Calculated properties

r²SCAN predicts that a Zn atom (bonded to 4 O; 2.12 Å from the defect) at an O vacancy holding two H (charge +2; as one H on metal and a hydroxyl; the missing O was bonded to 2 In and 1 Zn; nearest metals In at 2.1 Å, Zn at 2.1 Å, In at 2.2 Å, Ga at 2.9 Å and Zn at 3.4 Å) in amorphous InGaZnO4 quenched at 3 K/ps (remark: such values missed their lab check; a learned potential made the glass) has a ⁶⁷Zn NMR quadrupolar coupling parameter C_Q of 28.4 MHz and a quadrupolar asymmetry of 0.70.
r²SCAN predicts that a Zn atom (bonded to 4 O at 1.95 to 2.03 Å) in amorphous In-Ga-Zn oxide (In:Ga:Zn = 1:1:4) (defect-free, quenched sample 1) (remark: such values missed their lab check; a learned potential made the glass; the sign means little, as η is near 1) has a ⁶⁷Zn NMR quadrupolar coupling parameter C_Q of -16.0 MHz and a quadrupolar asymmetry of 0.92.
r²SCAN predicts that a Zn atom (bonded to 4 O; 3.50 Å from the defect) at an O vacancy (charge +2; the missing O was bonded to 1 Ga and 3 Zn; nearest metals Zn at 1.9 Å, Zn at 2.4 Å, Ga at 2.8 Å, Zn at 3.0 Å and Zn at 3.1 Å) in amorphous oxide with a metal composition of In:Ga:Zn = 1:3:6 (remark: such values missed their lab check; a learned potential made the glass) has a ⁶⁷Zn NMR quadrupolar coupling parameter C_Q of 46.0 MHz and a quadrupolar asymmetry of 0.43.
HSE06 on r2SCAN geometries gives a Zn atom (bonded to 4 O; 3.19 Å from the defect) at an O vacancy holding one H (charge -1; as H on metal; the missing O was bonded to 2 In and 2 Zn; nearest metals Zn at 1.8 Å, Zn at 1.9 Å, In at 2.1 Å, In at 2.5 Å and Zn at 3.6 Å) in amorphous oxide with a metal composition of In:Ga:Zn = 4:2:3 (remark: such values missed their lab check; a learned potential made the glass; it may ionize in a larger cell; metals trap two of the electrons, and in HSE06 such forms are almost never as stable as charge +1; the sign means little, as η is near 1) a ⁶⁷Zn NMR quadrupolar coupling parameter C_Q of 18.9 MHz.
r²SCAN predicts that a Zn atom (bonded to 4 O; 3.35 Å from the defect) at an O vacancy (charge +2; the missing O was bonded to 3 Ga; nearest metals Ga at 1.7 Å, Ga at 1.9 Å, Zn at 3.1 Å, Zn at 3.3 Å and Ga at 3.4 Å) in amorphous oxide with a metal composition of In:Ga:Zn = 1:3:2 (remark: such values missed their lab check; a learned potential made the glass; includes a lasting rearrangement of the glass) has a ⁶⁷Zn NMR quadrupolar coupling parameter C_Q of 21.3 MHz and a quadrupolar asymmetry of 0.49.
HSE06 on r2SCAN geometries predicts that a Zn atom (bonded to 4 O; 3.91 Å from the defect) at an O vacancy holding one H (charge -1; as H on metal; the missing O was bonded to 3 In; nearest metals In at 2.1 Å, In at 2.1 Å, In at 2.3 Å, In at 3.5 Å and Zn at 3.5 Å) in amorphous In-Zn mixed oxide with a molar In-to-Zn ratio of 1:5 (remark: such values missed their lab check; a learned potential made the glass; it may ionize in a larger cell; metals trap two of the electrons, and in HSE06 such forms are almost never as stable as charge +1) has a ⁶⁷Zn NMR quadrupolar coupling parameter C_Q of -19.0 MHz.
LAK on r2SCAN geometries predicts that a Zn atom (bonded to 4 O; 3.53 Å from the defect) at an O vacancy holding one H (charge -1; as H on metal; the missing O was bonded to 1 In and 2 Ga; nearest metals Ga at 2.0 Å, In at 2.1 Å, Ga at 2.2 Å, Ga at 2.6 Å and Ga at 3.4 Å) in amorphous In-Ga-Zn oxide (In:Ga:Zn = 2:3:1) (remark: such values missed their lab check; a learned potential made the glass; it may ionize in a larger cell; metals trap two of the electrons, and in HSE06 such forms are almost never as stable as charge +1; the sign means little, as η is near 1) has a ⁶⁷Zn NMR quadrupolar coupling parameter C_Q of 20.1 MHz.
HSE06 on r2SCAN geometries gives a Zn atom (bonded to 5 O; 3.12 Å from the defect) at interstitial H (charge -1; as a hydroxyl; nearest metals In at 2.7 Å, In at 2.8 Å, In at 2.9 Å, In at 3.0 Å and Zn at 3.1 Å) in amorphous oxide with a metal composition of In:Ga:Zn = 3:1:1 (remark: such values missed their lab check; a learned potential made the glass; metals trap two of the electrons, and in HSE06 such forms are almost never as stable as charge +1; includes a lasting rearrangement of the glass) a ⁶⁷Zn NMR quadrupolar coupling parameter C_Q of 18.8 MHz.
r2SCAN with semicore states predicts that a Zn atom (bonded to 4 O at 1.89 to 2.07 Å) in amorphous oxide with a metal composition of In:Ga:Zn = 5:1:6 (defect-free, melt-quenched sample 2) (remark: such values missed their lab check; a learned potential made the glass) has a ⁶⁷Zn NMR quadrupolar coupling parameter C_Q of 34.8 MHz.
r²SCAN predicts that a Zn atom (bonded to 4 O; 3.89 Å from the defect) at interstitial H (charge +1; as a hydroxyl; nearest metals In at 2.3 Å, Zn at 2.5 Å, In at 2.6 Å, Zn at 3.0 Å and In at 3.1 Å) in amorphous oxide with a metal composition of In:Ga:Zn = 2:1:3 (remark: such values missed their lab check; a learned potential made the glass) has a ⁶⁷Zn NMR quadrupolar coupling parameter C_Q of -23.8 MHz and a quadrupolar asymmetry of 0.67.
r²SCAN predicts that a Zn atom (bonded to 4 O; 2.87 Å from the defect) at an O vacancy holding one H (charge +1; as H on metal; the missing O was bonded to 2 Ga and 1 Zn; nearest metals Ga at 1.7 Å, Zn at 2.9 Å, Ga at 3.0 Å, Zn at 3.4 Å and Zn at 3.4 Å) in amorphous Ga-Zn mixed oxide with a molar Ga-to-Zn ratio of 1:2 (remark: such values missed their lab check; a learned potential made the glass; the sign means little, as η is near 1) has a ⁶⁷Zn NMR quadrupolar coupling parameter C_Q of 9.7 MHz and a quadrupolar asymmetry of 0.90.
r2SCAN with semicore states predicts that a Zn atom (bonded to 4 O at 1.95 to 2.13 Å) in amorphous In-Zn oxide (In:Zn = 5:1) (defect-free, quenched sample 1) (remark: such values missed their lab check; a learned potential made the glass) has a ⁶⁷Zn NMR quadrupolar coupling parameter C_Q of 21.7 MHz.
LAK on r2SCAN geometries predicts that a Zn atom (bonded to 5 O; 3.47 Å from the defect) at an O vacancy holding two H (charge +2; as one H on metal and a hydroxyl; the missing O was bonded to 1 In, 2 Ga and 1 Zn; nearest metals Zn at 1.8 Å, In at 2.0 Å, Ga at 2.4 Å, Ga at 2.8 Å and Ga at 3.2 Å) in amorphous In-Ga-Zn oxide (In:Ga:Zn = 1:2:1) (remark: such values missed their lab check; a learned potential made the glass; includes a lasting rearrangement of the glass; the sign means little, as η is near 1) has a ⁶⁷Zn NMR quadrupolar coupling parameter C_Q of -16.5 MHz.
r²SCAN gives a Zn atom (bonded to 4 O; 2.29 Å from the defect) at interstitial H (charge -1; as H on metal; nearest metals In at 1.8 Å, Zn at 2.3 Å, Zn at 2.6 Å, Zn at 2.7 Å and In at 3.2 Å) in amorphous In-Zn mixed oxide with a molar In-to-Zn ratio of 1:1 (remark: such values missed their lab check; a learned potential made the glass; usually not the lowest form at this charge) a ⁶⁷Zn NMR quadrupolar coupling parameter C_Q of -21.1 MHz and a quadrupolar asymmetry of 0.71.
r²SCAN predicts that a Zn atom (bonded to 4 O; 3.36 Å from the defect) at interstitial H (charge -1; as H on metal; nearest metals Zn at 1.6 Å, Zn at 1.8 Å, Zn at 1.9 Å, Zn at 3.3 Å and Zn at 3.4 Å) in amorphous Ga-Zn mixed oxide with a molar Ga-to-Zn ratio of 1:5 (remark: such values missed their lab check; a learned potential made the glass; usually not the lowest form at this charge) has a ⁶⁷Zn NMR quadrupolar coupling parameter C_Q of -7.5 MHz and a quadrupolar asymmetry of 0.78.
r²SCAN predicts that a Zn atom (bonded to 4 O at 1.95 to 1.99 Å) in amorphous In-Ga-Zn oxide (In:Ga:Zn = 2:1:2) (defect-free, quenched sample 1) (remark: such values missed their lab check; a learned potential made the glass) has a ⁶⁷Zn NMR quadrupolar coupling parameter C_Q of -10.2 MHz and a quadrupolar asymmetry of 0.80.
LAK on r2SCAN geometries predicts that a Zn atom (bonded to 4 O; 2.81 Å from the defect) at an O vacancy holding two H (charge +2; as one H on metal and a hydroxyl; the missing O was bonded to 2 In and 2 Zn; nearest metals Zn at 1.8 Å, Zn at 2.3 Å, In at 2.5 Å, In at 2.6 Å and Zn at 2.8 Å) in amorphous In-Zn mixed oxide with a molar In-to-Zn ratio of 1:3 (remark: such values missed their lab check; a learned potential made the glass) has a ⁶⁷Zn NMR quadrupolar coupling parameter C_Q of 19.8 MHz.
r²SCAN gives a Zn atom (bonded to 4 O; 3.73 Å from the defect) at an O vacancy holding two H (charge +2; as one H on metal and a hydroxyl; the missing O was bonded to 3 In and 1 Zn; nearest metals In at 2.0 Å, In at 2.5 Å, In at 2.6 Å, Zn at 2.6 Å and In at 3.6 Å) in amorphous oxide with a metal composition of In:Ga:Zn = 5:1:3 (remark: such values missed their lab check; a learned potential made the glass; the sign means little, as η is near 1) a ⁶⁷Zn NMR quadrupolar coupling parameter C_Q of -23.7 MHz and a quadrupolar asymmetry of 0.99.
r²SCAN predicts that a Zn atom (with a share of the trapped electrons; neighbours O at 1.93, 1.97 and 2.10 Å; nearest metal Zn at 2.44 Å; 2.42 Å from the defect) at interstitial H (charge -1; as a hydroxyl; nearest metals Ga at 2.4 Å, Zn at 2.4 Å, Zn at 2.7 Å, Zn at 3.1 Å and Zn at 3.2 Å) in amorphous Ga-Zn mixed oxide with a molar Ga-to-Zn ratio of 1:1 (remark: such values missed their lab check; a learned potential made the glass; metals trap two of the electrons, and in HSE06 such forms are almost never as stable as charge +1; includes a lasting rearrangement of the glass) has a ⁶⁷Zn NMR quadrupolar coupling parameter C_Q of 13.8 MHz and a quadrupolar asymmetry of 0.44.
r²SCAN predicts that a Zn atom (bonded to 4 O; 2.48 Å from the defect) at interstitial H (charge -1; as a hydroxyl; nearest metals Zn at 2.4 Å, Zn at 2.5 Å, In at 2.6 Å, In at 2.8 Å and In at 3.0 Å) in amorphous oxide with a metal composition of In:Ga:Zn = 2:1:1 (remark: such values missed their lab check; a learned potential made the glass; metals trap two of the electrons, and in HSE06 such forms are almost never as stable as charge +1; the sign means little, as η is near 1) has a ⁶⁷Zn NMR quadrupolar coupling parameter C_Q of -15.5 MHz and a quadrupolar asymmetry of 0.98.
r2SCAN with semicore states predicts that a Zn atom (bonded to 4 O at 1.89 to 2.12 Å) in amorphous In-Zn mixed oxide with a molar In-to-Zn ratio of 2:1 (defect-free, melt-quenched sample 2) (remark: such values missed their lab check; a learned potential made the glass) has a ⁶⁷Zn NMR quadrupolar coupling parameter C_Q of -21.7 MHz.
HSE06 on r2SCAN geometries predicts that a Zn atom (with a share of the trapped electrons; neighbours O at 1.94 and 2.01 Å; nearest metal Zn at 2.50 Å; 3.21 Å from the defect) at an O vacancy holding one H (charge -1; as H on metal; the missing O was bonded to 1 Ga and 2 Zn; nearest metals Ga at 1.8 Å, Zn at 2.0 Å, Zn at 2.6 Å, Zn at 3.2 Å and Zn at 3.7 Å) in amorphous In-Ga-Zn oxide (In:Ga:Zn = 1:1:2) (remark: such values missed their lab check; a learned potential made the glass; it may ionize in a larger cell; metals trap two of the electrons, and in HSE06 such forms are almost never as stable as charge +1; includes a lasting rearrangement of the glass) has a ⁶⁷Zn NMR quadrupolar coupling parameter C_Q of 38.3 MHz and a quadrupolar asymmetry of 0.52.
r²SCAN gives a Zn atom (bonded to 4 O at 1.89 to 1.99 Å) in amorphous In-Ga-Zn oxide (In:Ga:Zn = 2:2:1) (defect-free, quenched sample 6) (remark: such values missed their lab check; a learned potential made the glass; the sign means little, as η is near 1) a ⁶⁷Zn NMR quadrupolar coupling parameter C_Q of 11.9 MHz and a quadrupolar asymmetry of 0.91.
HSE06 on r2SCAN geometries predicts that a Zn atom (bonded to 5 O at 1.96 to 2.32 Å) in amorphous In-Ga-Zn oxide (In:Ga:Zn = 3:1:2) (defect-free, quenched sample 7) (remark: such values missed their lab check; a learned potential made the glass) has a ⁶⁷Zn NMR quadrupolar coupling parameter C_Q of -17.1 MHz.